| formula | system | functional | remark | lg of the substrate-to-substrate uptake rate ratio, Cu(111) divided by SiO2, T = 150 °C | lg of the substrate-to-substrate uptake rate ratio, Cu(111) divided by SiO2, T = 250 °C | lg of the substrate-to-substrate uptake rate ratio, Cu(111) divided by SiO2, T = 350 °C |
|---|---|---|---|---|---|---|
| bare Cu(111) as against amorphous SiO2 with 4.1 × 10¹⁴ OH/cm² | initial uptake of (cyclopentadienyl)tris(dimethylamido)hafnium after the inhibitor pyrrole (100 Pa; a full layer wherever it stays), precursor gas at 10 Pa | transition-state theory on r2SCAN+rVV10 (no better than guessing on published processes) | this method missed its lab check on sticking probabilities; first steps on ideal surfaces, not a film's selectivity; one patch of a glass that a learned potential made; the slab has a lower form; this approach missed its lab check on selectivity; uptake on Cu(111) is rough; uptake on SiO2 is rough | -7.0 | -6.9 | -6.8 |